Task: estimate the r2SCAN with HSE06 band edges result for F on O's site in KNaSmTaO5 [P4/nmm] (site 8j at 0.02 0.02 0.67, in the growth that favours it most) (remark: further charges may be stable).
Answer: energy of formation for net charge +1 with the electron chemical potential at the VBM -3.12 eV, energy of formation for net charge 0 with the electron chemical potential at the VBM 1.26 eV and energy of formation for net charge -1 with the electron chemical potential at the VBM 6.42 eV

Q: What does r2SCAN+rVV10 with HSE06 band edges give for the point defect Co<sub>Ge</sub> in ordered GeTe<sub>0.5</sub>Se<sub>0.5</sub> [#6] (1b lattice site, (x, y, z) = (0.46, 0.5, 0.47), growth limit where this defect forms most easily) (remark: further charges may be stable)?
A: The energy of formation for net charge -1 with the electron chemical potential at the VBM is 0.85 eV.

Q: What does r2SCAN with HSE06 band edges give for the point defect Cl<sub>O</sub> in cerium(IV) silicate (CeSiO<sub>4</sub>) [#141] (growth conditions giving the lowest defect formation energy) (remark: further charges may be stable)?
A: The energy of formation for net charge +1 with the electron chemical potential at the VBM is -0.45 eV and the energy of formation for net charge 0 with the electron chemical potential at the VBM is 2.06 eV.

Q: What does r2SCAN+rVV10 with HSE06 band edges give for the point defect N<sub>Se</sub> in RbAgSe<sub>4</sub> [#19] (4a site (0.14, 0.36, 0.82), most favorable growth conditions for the defect)?
A: The energy of formation for net charge +1 with the electron chemical potential at the VBM is 2.91 eV, the energy of formation for net charge 0 with the electron chemical potential at the VBM is 3.27 eV and the energy of formation for net charge -1 with the electron chemical potential at the VBM is 4.39 eV.